Calculated properties

Q: What does r2SCAN on r2SCAN+rVV10 geometries give for intact adsorbed RuCpEt(CO)2 on clean (110) surface of molybdenum (surface coverage 0.89 nm⁻²)?
A: The WF after adsorption is 3.72 eV.

Q: What does r2SCAN on r2SCAN+rVV10 geometries give for reacted SiBr4 (split into Br2Si (on O and Ru) and 2 × Br (on Ru)) on Ru(0001)-(2×2) with 0.25 ML of O in hcp sites (surface coverage 0.99 nm⁻²) (remark: other products may be lower)?
A: The WF after adsorption is 5.38 eV.